Computed values

With r2SCAN+rVV10, we obtain for LaBi₂O₄I in No. 123 a max. principal κ_L (300 K, BTE, r2SCAN) of 8.52 W/m·K.